[DFT-r2SCAN] Ti2Co3Pt3 (Pmmm, No. 47): rigidity modulus = 119 GPa, modulus of elasticity = 301 GPa